* Ti2VO5 in C2/c, (10-1) surface, on: cation: r2SCAN+U E_ad of CH₃ on a metal(loid) cation -0.10 eV